compound & method & remark & activation barrier from the adsorbed reactant [eV] \\
\hline
NCCN(a) → 2 CN(a) over Ru(10$\bar{1}$5) & RPBE//rev-vdW-DF2 & - & 0.13 \\
Mo(HCl)NCl* dissociation to MoNCl* + HCl* on β-Mo$_2$N(001) (Mo/N termination) & rev-vdW-DF2 & this method missed its lab check & 0.37 \\